Computed values

amorphous Si3N4 with 4.3 NH2 and 4.3 NH per nm², reaction [C5H7O2]* + MoO2Cl2 → Cl* + [C5H7O2]MoO2Cl at a full inhibitor layer of acetylacetone (enol) (bound by Hacac + NH2* → C5H7O2* + NH3; 3.4 per nm²), 1.16 nm² cell by r2SCAN+rVV10 (remark: one patch of a glass that a learned potential made; the slab has a lower form) => q_Bader of the reacting Si atom at the transition state 3.06 e, q_Bader of the reacting O atom at the transition state -1.22 e, q_Bader of the reacting Mo atom at the transition state 2.43 e, q_Bader of the reacting Cl atom at the transition state -0.62 e
SiOCH, modeled as methylated amorphous SiO2 with 2.8 Si-CH3 and 1.4 OH per nm², reaction PH3 → PH2* + H* (with the H going to the surface's O, opening one of the surface's Si-O bonds), 1.45 nm² surface unit cell by r2SCAN+rVV10 (remark: one patch of a glass that a learned potential made; the slab may have a lower form) => q_Bader of the reacting Si atom at the transition state 3.21 e, q_Bader of the reacting O atom at the transition state -1.56 e, q_Bader of the reacting P atom at the transition state 0.53 e, q_Bader of the reacting H atom at the transition state 0.54 e